Computed values

Formula, Space group, Case, Theory, Surface energy per unit area [J/m²]
(010)-oriented BeHgTe3Zn surface, Cm, 8.5-Å-thick slab, PET-OMAD-S (machine-learned potential), 0.27